{"compound": "Tl(SO4)F", "space_group": "C2/c", "method": "r2SCAN+rVV10", "shear modulus [GPa]": 14, "elastic modulus (E) [GPa]": 36}
{"compound": "LiCoNi", "space_group": "P-3m1", "method": "r²SCAN", "shear modulus [GPa]": 27, "elastic modulus (E) [GPa]": 73}
{"compound": "Na9CaZr24N36", "space_group": "Pm", "method": "r²SCAN", "shear modulus [GPa]": 79, "elastic modulus (E) [GPa]": 198}
{"compound": "MnTiN2", "space_group": "R-3m", "method": "r²SCAN", "shear modulus [GPa]": 132, "elastic modulus (E) [GPa]": 329}
{"compound": "MnP-type zirconium monotelluride", "method": "r²SCAN", "shear modulus [GPa]": 50, "elastic modulus (E) [GPa]": 126}
{"compound": "InSeS", "space_group": "P21/c", "method": "r2SCAN+rVV10", "shear modulus [GPa]": 18, "elastic modulus (E) [GPa]": 47}
{"compound": "CsRbGdLuO4", "space_group": "P2/m", "method": "r2SCAN+rVV10", "shear modulus [GPa]": 51, "elastic modulus (E) [GPa]": 130}
{"compound": "Li4MgGa2SnO8", "space_group": "P43212", "method": "r²SCAN", "shear modulus [GPa]": 81, "elastic modulus (E) [GPa]": 201}